Calculated properties

Within RPBE on rescaled rev-vdW-DF2 geometries, Al in place of one Ti atom 1.0 Å below the Si-terminated C49-TiSi2(021) surface (axes a < c < b, Al relaxes off the site) (remark: the same calculation in rev-vdW-DF2 missed its lab check on pure metals; the real surface would probably be partly covered by its own adatoms) is found to have a substitution energy (Al taken from solid Al, Ti returned to solid Ti) of 2.07 eV.
wurtzite AlN with Zn on 8.33% of the cation sites and O on 8.33% of the anion sites (stress-free, one quasi-random Al44Zn4N44O4 cell, uniform polarization reversal through the layered hexagonal structure) was studied in DFT-LDA (remark: the same calculation in r2SCAN+rVV10 missed its lab check; real films switch at far lower fields), where its intrinsic coercive field from the path's steepest slope (forward) equals 27.8 MV/cm and its intrinsic coercive field from the path's steepest slope (backward) equals 26.7 MV/cm.
Within PBE0-D3(BJ)//ωB97X-D3(BJ), electron attachment to an isolated Bi(OH)3 molecule with dissociation into neutral Bi(OH)2 and the OH⁻ anion (remark: not checked against measurements) is found to have a thermochemical threshold energy at 0 K of 1.71 eV.
the reaction CNH* → CN* + H* on Mo/Si-terminated tetragonal MoSi2(110) was studied in rev-vdW-DF2 (remark: this method missed its lab check), where its activation barrier from the adsorbed reactant equals 1.18 eV.
polar orthorhombic Hf0.5Zr0.5O2 (space group Pca2_1) with 6.25% of the cations replaced by Al and 3.12% by W (stress-free, one Zr15Hf14Al2WO64 SQS, monodomain, 1 = long axis, 3 = polarization direction with fluorite as the nonpolar reference) was studied in DFT (PBEsol) (remark: not checked against measurements; uncertain, as one strain is very soft), where its piezoelectric constant d33 equals -2.6 pm/V, its piezoelectric constant d31 equals -6.3 pm/V, its piezoelectric constant d32 equals -2.2 pm/V, its piezoelectric constant d15 equals -5.9 pm/V and its piezoelectric constant d24 equals 9.9 pm/V.
Within r2SCAN+rVV10, the reaction H* + H* → H2(g) (recombinative desorption) with one atom from each of two neighbouring top atoms that aren't dimerised (GeH-H and GeH-H) on H-covered Si(001)-2×1, with its top three layers of Ge (2.36 nm² supercell) is found to have a H-H distance at the transition state (a bond that the reaction forms) of 0.76 Å, a Ge-H distance at the transition state (a bond that the reaction breaks, shorter of two) of 2.55 Å, a Ge-H distance at the transition state (a bond that the reaction breaks, longer of two) of 2.59 Å and a lower bound on the transition state's imaginary frequency of 372 cm-1.
cyclo-[CH(SiI3)CHCHCHCH] on Si-terminated Mo3Si(110) was studied in detailed balance with unit sticking on optB88-vdW//rev-vdW-DF2 (remark: the same calculation in rev-vdW-DF2 missed its lab check on binding energies), where its log10 of the desorption rate constant in s⁻¹ (200 °C) equals -6.1, its log10 of the desorption rate constant in s⁻¹ (300 °C) equals -1.9 and its log10 of the desorption rate constant in s⁻¹ (400 °C) equals 1.1.
Within HSE06 on r2SCAN geometries, an H atom (neighbours Ga at 1.61 Å (which has 3 O), In at 2.02 Å (5 O); nearest O at 2.67 and 2.73 Å) at an O vacancy holding one H (charge +1; as H on metal; the missing O was bonded to 1 In, 2 Ga and 1 Zn; nearest metals Ga at 1.8 Å, In at 2.0 Å, Ga at 2.5 Å, Zn at 2.6 Å and Ga at 3.7 Å) in a-In–Ga–Zn–O with cation ratio In:Ga:Zn = 1:2:1 (remark: such values missed their lab check, which had only other elements; a learned potential made the glass) is found to have a quadrupole coupling C_Q of ²H of 0.079 MHz and a field-gradient asymmetry η of 0.12.
A surface Ru atom (bonded to 9 Ru, and to I of the adsorbate; 1.2 Å below the adsorbate-free surface's top heavy atom; one of 5 alike) beside reacted SiI4 (split into ISi (on O and Ru) and 3 × I (on Ru)) on Ru(0001), with a quarter layer of O in hcp hollows (2×2) (coverage 0.99 per nm²) was studied in r2SCAN+rVV10 (remark: other products may be lower), where its shortest bond length Ru-Ru equals 2.57 Å, its longest bond length Ru-Ru equals 2.74 Å and its bond length Ru-I (to the adsorbate) equals 2.75 Å.
Within PBEsol at r2SCAN's lattice, a pair made of a H interstitial defect and a Se substitutional in diamond cubic Si (charge +1, C3v symmetry, local vibrational mode: the highest of 2, mainly a stretch of Si-H) is found to have a harmonic wavenumber (64-site cell, one k-point) of 1770 cm-1.
A Ga atom (bonded to 4 O; 3.58 Å from the defect) at interstitial H (charge -1; as H on metal; nearest metals In at 1.9 Å, In at 2.1 Å, In at 3.0 Å, Zn at 3.3 Å and Ga at 3.6 Å) in a-In–Ga–Zn–O with cation ratio In:Ga:Zn = 4:2:3 was studied in LAK on r2SCAN geometries (remark: such values missed their lab check; a learned potential made the glass; usually not the lowest form at this charge), where its quadrupole coupling C_Q of ⁷¹Ga equals 22.4 MHz.
Within r2SCAN+rVV10, (001)-oriented polar orthorhombic Hf0.5Zr0.5O2 (space group Pca2_1) between short-circuited (110)-oriented tungsten electrodes (8 cation planes thick, ordered alloy, bcc W strained to fit the film, abrupt single-domain model, polarization counted from cubic fluorite, with 1/2 O removed for each outermost cation at its top interface, polarized toward the top interface, planes counted from the interface that the polarization points away from) (remark: not checked against measurements) is found to have a mean cation Bader charge in cation plane 1 of 2.43 e, a mean cation Bader charge in cation plane 2 of 2.67 e, a mean cation Bader charge in cation plane 3 of 2.67 e, a mean cation Bader charge in cation plane 4 of 2.67 e, a mean cation Bader charge in cation plane 5 of 2.67 e and a mean cation Bader charge in cation plane 6 of 2.67 e.
The reaction O-Si(nPr)(OMe)2* + H2O + H2O → O-Si(nPr)(OH)(OMe)* + MeOH + H2O (co-reactant's ligand exchange; following O-H* + Si(nPr)(OMe)3 → O-Si(nPr)(OMe)2* + MeOH; the grafted Si is bonded to one O of the surface) on silanol-terminated SiO2(101) in the α-cristobalite structure, αOH = 4.9 OH/nm² (single silanols only) (1.63 nm² supercell) was studied in r2SCAN+rVV10, where its length of the new Si-O bond in the product equals 1.63 Å.
The Pt-Pt pair (Pt on Ni's site) in NiSi (space group Pnma) (MnP type structure, 96-site supercell, 2.74 Å apart, on lattice sites 2.65 Å apart, sharing 3 host neighbours) was studied in r2SCAN meta-GGA (remark: not checked against measurements), where its binding energy (positive if they attract) equals -0.047 eV.
Within HSE06 hybrid DFT, wurtzite-structure Al0.67Sc0.33N containing 2.08 at.% zinc and 2.08 at.% silicon relative to total cations (σ = 0, single SQS configuration, Al30Sc16SiZnN48) (remark: the same calculation in r2SCAN+rVV10 missed its lab check) is found to have an optical permittivity perpendicular to c of 4.76 and an optical permittivity along c of 5.00.
gaseous BHCl2⁺ (doublet, cation of: dichloroborane) was studied in ωB97X-D3(BJ), where its Hirshfeld charge on the B atom equals 0.28 e, its Hirshfeld charge on the H atom equals 0.16 e, its Hirshfeld charge on each Cl atom equals 0.28 e, its Hirshfeld spin population on the B atom equals 0.13, its Hirshfeld spin population on the H atom equals 0.30 and its Hirshfeld spin population on each Cl atom equals 0.30.
the aqueous oxidation of the Si-H bond of SiH(SiH3)2-H (a cluster model of silicon) by H2O2 with H3O⁺ (concerted oxidation pathway, 3 extra explicit waters, 1 mol L⁻¹ pre-associated etchant) was studied in ωB97M-V/C-PCM//B3LYP-D4 (remark: this method missed its lab check), where its Gibbs energy of the reactant complex relative to the separated reactants (25 °C) equals 25.8 kJ/mol and its Gibbs energy of the product complex relative to the separated reactants (25 °C) equals -392.5 kJ/mol.
Within r2SCAN meta-GGA, N-site Ge in wurtzite GaN (M_tot = 1 μ_B at q = +4, M_tot = 2 μ_B at q = +3, metastable state at q = +4) (remark: it has rearranged away from the named sites; one charge is never the lowest (negative U); the same atoms are lower as another defect; the spin is unsure; one charge would lose its carrier to a band; this method missed its lab check) is found to have a transition level above valence band (+4/+3) of -0.34 eV and a transition level below conduction band (+4/+3) of 2.71 eV.
the gas-phase reaction SiH3(NsBu2) → SiH2 + HNsBu2 was studied in ωB97M-V//PBE0-D3(BJ) (remark: not checked against measurements), where its activation enthalpy at 298 K (one step) equals 274.0 kJ/mol, its Gibbs energy of activation at 298 K and 1 bar (one step) equals 276 kJ/mol, its Gibbs energy of activation at 500 K and 1 bar (one step) equals 277 kJ/mol and its Gibbs energy of activation at 700 K and 1 bar (one step) equals 278 kJ/mol.
Within PBE0-D3(BJ)//ωB97X-D3(BJ), the reactant-side complex (gas-phase protolysis, MoOCl4 + H2O2 → MoO(OOH)Cl3 + HCl) (singlet state) (remark: not checked against measurements) is found to have an enthalpy at 298 K relative to the separated reactants of -49.1 kJ/mol.
Within r2SCAN ΔSCF on r2SCAN+rVV10 geometries, a C atom (in C2H6N; bonded to 3 H and N; 1.3 Å above the adsorbate-free surface's top heavy atom) of the adsorbed product of the step SiMe3(NMe2) → SiMe3* + NMe2* on clean (-111) face of ZrO2 in the monoclinic phase (θ = 0.75 nm⁻²) (remark: not checked against measurements; the product may have lower forms) is found to have a core-level C 1s binding-energy shift (relative to C bonded to 3 H and N in gaseous SiMe3(NMe2)) of -0.49 eV, an initial-state part of the C 1s shift (relative to C bonded to 3 H and N in gaseous SiMe3(NMe2)) of 1.06 eV and a final-state (screening) part of the C 1s shift (relative to C bonded to 3 H and N in gaseous SiMe3(NMe2)) of -1.55 eV.
Si-site-doped SiGe (F-43m) with 7.3×10²⁰ P atoms per cm³ (3.12% of that sublattice) (neutral dopants arranged periodically in an ordered alloy, cell fixed to the undoped r2SCAN cell) was studied in r2SCAN meta-GGA (remark: the same calculation in HSE06 missed its lab check), where its change from spin-orbit coupling in the optical effective mass (undoped host with as many electrons in rigid bands) equals 0.0 %.
Within r2SCAN meta-GGA, a pair made of a H interstitial defect and Si-site Mg in beta-Si3N4 (in the q = -1 charge state) is found to have a Bader charge of N (one atom 1.2 Å from the defect's centre) of -2.08 e, a Bader charge of N (one atom 2.0 Å from the defect's centre) of -2.29 e, a Bader charge of N (one atom 2.3 Å from the defect's centre) of -2.29 e, a Bader charge of Si (mean over 3 atoms 2.5 Å from the defect's centre) of 3.08 e, a Bader charge of N (one atom 2.5 Å from the defect's centre) of -2.29 e and a Bader charge of N (one atom 2.8 Å from the defect's centre) of -2.29 e.
Within PBEsol + dilute-defect thermodynamics, an Y-on-Al antisite defect in Al3Y (space group P63/mmc) (remark: not checked against measurements) is found to have an effective (Arrhenius) formation energy at 300 °C (stoichiometric crystal) of 2.50 eV, an effective (Arrhenius) formation energy at 300 °C (0.2 at.% excess Al) of 4.10 eV and an effective (Arrhenius) formation energy at 300 °C (0.2 at.% excess Y) of 0.00 eV.